Computed values

Calculations on Zr4HfN5 (R-3m) with SCAN yield a density of states within about 0.2 eV of the Fermi energy of 0.315 states/eV per atom.
Calculations on rock-salt scandium(III) nitride (+3% biaxial strain in the (111) plane, other dimensions held) with PET-MAD-S 1.6 (machine-learned potential) yield a frequency of the lowest Γ-point optical mode (negative values denote imaginary frequencies) of 303.9 1/cm.
With mBJ, we obtain for CsAlSiO4 (P63) a conduction-band effective mass of 0.49 m₀.
Calculations on orthorhombic MnFeNiO₄ (Imma, no. 74) (at 5 GPa) with DFT (PBEsol) (remark: doubtful: the average over energy may be far from the value at the Fermi level itself, and can even change the other way) yield a DOS spin polarization near EF of 62.52 %.